First-principles data

compound & system & functional & remark & result \\
\hline
atomic chlorine adsorbed on iridium (111) with CO preadsorbed at 7.8 per nm² & lateral cell area: 1.03 nm² & r2SCAN+rVV10//rev-vdW-DF2 & the same calculation in rev-vdW-DF2 missed its lab check on clean surfaces; the layer rearranges into a higher form than its reference, and a lower one may exist & adsorption energy E$_{ads}$ (negative = bound) -3.05 eV; change in adsorption energy relative to the clean surface (positive = weaker binding) 0.35 eV \\
MeOH adsorbed on fluorinated monoclinic HfO2(-111), with 18.3 F per nm² & adsorbed as the whole molecule, 0.76 per square nanometre & RPBE-D3//r2SCAN+rVV10 & not checked against measurements; the surface is metastable, as it has a lower form; a bond of the surface opens & adsorption energy (negative if bound) -0.87 eV \\
H2S adsorbed on α-cristobalite SiO2(101) with 4.9 Cl per nm² & coverage 0.61 per nm², intact & ωB97M-V//r2SCAN+rVV10 & not checked against measurements & adsorption energy (negative if bound) -0.24 eV \\
EtCOOH adsorbed on bare Si(100), with buckled dimers (p(2×2)) & coverage 0.85 per nm², intact & ωB97M-V//r2SCAN+rVV10 & the same calculation in r2SCAN+rVV10 missed its lab check & adsorption energy (negative if bound) -1.75 eV \\
CH$_{3}$(ads) on NiSi$_{2}$(111) with Si termination & - & rev-vdW-DF2 & this method missed its lab check & adsorption energy E$_{ads}$ (negative = bound) -2.70 eV; ΔE$_{form}$ (ref. CH$_{4}$(g) and H$_{2}$(g)) -0.24 eV \\
SiH$_{4}$ on Si/Mo(110) at an Si precoverage of 10.7 atoms/nm² & lateral cell area: 1.12 nm² & optB88-vdW//rev-vdW-DF2 & the same calculation in rev-vdW-DF2 missed its lab check on clean surfaces & adsorption energy E$_{ads}$ (negative = bound) -0.30 eV \\
BCl$_{3}$/α-Al$_{2}$O$_{3}$(0001) (clean surface) & adsorbed as the whole molecule, 0.73 per square nanometre & rev-vdW-DF2//r2SCAN+rVV10 & not checked against measurements; at best metastable, as a reacted form is lower in r2SCAN+rVV10; a bond of the surface opens & adsorption energy (negative if bound) -1.94 eV \\
ring-closed C(C(CH$_{3}$)$_{2}$)CHCHC(CH$_{2}$)CHCH adsorbed on ruthenium (0001) & - & optB88-vdW//rev-vdW-DF2 & the same calculation in rev-vdW-DF2 missed its lab check & adsorption energy E$_{ads}$ (negative = bound) -4.12 eV; ΔE$_{form}$ (ref. CH$_{4}$(g) and H$_{2}$(g)) 6.51 eV \\
AlHCl2 adsorbed on Rh(111) & - & optB88-vdW//rev-vdW-DF2 & the same calculation in rev-vdW-DF2 missed its lab check & adsorption energy E$_{ads}$ (negative = bound) -2.80 eV; formation energy w.r.t. Al(s) + HCl(g) + H$_{2}$(g) -4.71 eV \\
phenol adsorbed on bare TiN(100) & adsorbed as the whole molecule, 0.86 per square nanometre & rev-vdW-DF2 & the same calculation in r2SCAN+rVV10 missed its lab check & adsorption energy (negative if bound) -0.93 eV \\
NHNH/Cu(111) & - & RPBE//rev-vdW-DF2 & the same calculation in rev-vdW-DF2 missed its lab check & adsorption energy E$_{ads}$ (negative = bound) -0.10 eV; ΔE$_{form}$ (ref. NH$_{3}$(g) and H$_{2}$(g)) 3.16 eV \\
atomic F on the (10$\bar{1}$0) surface of GaN whose topmost Ga and N atoms each carry one OH and one H, respectively & 1.01/nm² coverage & HSE06-D3//r2SCAN+rVV10 & not checked against measurements; a bond of the surface opens & adsorption energy (negative if bound) -1.52 eV; binding energy relative to ½ F$_{2}$ (negative = more stable than ½ F$_{2}$) -0.75 eV \\